Computed values

At the ωB97M-V/C-PCM//B3LYP-D4 level, the breaking of the Si-Ge bond in a cluster model of SiGe, Si(GeH$_{3}$)$_{2}$F-GeH$_{3}$, on reaction with HF$_{2}$⁻ in the aqueous phase (3 further explicit waters, etchant at 1 mol/L, associative path) (remark: this method missed its lab check; rough, as its top isn't a saddle; ωB97M-V's barriers for Ge and SiGe are far above those from measured etch rates) shows a Gibbs energy barrier at 25 °C (largest rise from the reactants or any minimum reached first) of 57.1 kJ/mol and a log10 of the Eyring rate per bond in s⁻¹ (25 °C, 1 mol/L of etchant) of 2.8.
According to PBE0-D3(BJ)/SMD//B3LYP-D4, the reaction of liquid water with GeH(SiH$_{3}$)$_{2}$-H (a cluster model of SiGe) that breaks the Ge-H bond (3 further explicit waters, in pure water, direct path with no adduct) (remark: this method missed its lab check; ωB97M-V's barriers for Ge and SiGe are far above those from measured etch rates) has a Gibbs energy barrier at 25 °C (largest rise from the reactants or any minimum reached first) of 177.1 kJ/mol and a log10 of the Eyring rate per bond in s⁻¹ (25 °C, in pure water) of -18.2.
At the r2SCAN-D4/SMD//B3LYP-D4 level, aqueous Si–O bond cleavage by H2O, assisted by NH$_{3}$, in the low-k organosilicate model cluster Si(OSiH$_{3}$)$_{2}$(CH$_{3}$)-OSiH$_{3}$ (3 further explicit waters, etchant at 1 mol/L, associative path) (remark: this method missed its lab check) shows a Gibbs energy barrier at 25 °C (largest rise from the reactants or any minimum reached first) of 66.9 kJ/mol and a log10 of the Eyring rate per bond in s⁻¹ (25 °C, 1 mol/L of etchant) of 1.1.
According to LC-ωPBE-D3(BJ)/SMD//B3LYP-D4, Si(GeH$_{3}$)$_{3}$–GeH$_{3}$ + H2O (aqueous Si–Ge cleavage, SiGe cluster model) (3 further explicit waters, in pure water, direct path with no adduct) (remark: this method missed its lab check; rough, as its top isn't a saddle; ωB97M-V's barriers for Ge and SiGe are far above those from measured etch rates) has a Gibbs energy barrier at 25 °C (largest rise from the reactants or any minimum reached first) of 155.2 kJ/mol and a log10 of the Eyring rate per bond in s⁻¹ (25 °C, in pure water) of -14.4.